HSE06 run on Hf2GaC (R3m) finished: density of states within about 0.2 eV of the Fermi energy = 0.188 states/eV per atom, avg. Fermi velocity vF = 7.597 10⁵ m/s, Hill-averaged shear modulus GH = 108.0 GPa, aggregate Young's modulus Y (VRH) = 259.4 GPa, elastic constant C11 = 315.9 GPa, elastic constant C12 = 71.85 GPa
r2SCAN run on tetragonal TaCu2 (I4/mmm) finished: density of states within about 0.2 eV of the Fermi energy = 0.792 states/eV per atom, avg. Fermi velocity vF = 5.400 10⁵ m/s, Hill-averaged shear modulus GH = 48.77 GPa, aggregate Young's modulus Y (VRH) = 134.2 GPa, elastic constant C11 = 217.0 GPa, elastic constant C12 = 163.4 GPa
r2SCAN run on monoclinic Mo2Ir3Co3 (Pm), +1.5% strain applied along the [100] axis finished: density of states within about 0.2 eV of the Fermi energy = 0.465 states/eV per atom, degree of spin polarisation around EF = 15.60 %, maximum site-projected spin moment = 1.451 μB, E_strained − E_unstrained = 3.206 meV/atom, uniaxial stress (tension positive) = 5.303 GPa
HSE06 run on trigonal HgSiSe (P3m1), P = 1 GPa finished: density of states within about 0.2 eV of the Fermi energy = 0.239 states/eV per atom, avg. Fermi velocity vF = 9.667 10⁵ m/s
r2SCAN run on PdCo2PtIn2 (P3m1) (remark: doubtful: the cells may differ in a second way, such as a distortion that only some of them made, so their differences needn't come from the stated change) finished: density of states within about 0.2 eV of the Fermi energy = 0.493 states/eV per atom, degree of spin polarisation around EF = -28.00 %, maximum site-projected spin moment = 1.874 μB
AM05 run on orthorhombic Fe4Pt3Mn (Pmmm) finished: density of states within about 0.2 eV of the Fermi energy = 0.970 states/eV per atom, degree of spin polarisation around EF = -53.18 %, maximum site-projected spin moment = 3.322 μB
rSCAN run on cubic WC (P213) finished: density of states within about 0.2 eV of the Fermi energy = 0.442 states/eV per atom, relative total energy (P4/nmm phase taken as zero) = 541.6 meV/atom
PBEsol run on rhombohedral Co4Ag3 (R-3m), -0.75% strain applied along the [11-20] axis finished: density of states within about 0.2 eV of the Fermi energy = 0.627 states/eV per atom, degree of spin polarisation around EF = -52.61 %, maximum site-projected spin moment = 1.743 μB, E_strained − E_unstrained = 0.493 meV/atom, uniaxial stress (tension positive) = -1.578 GPa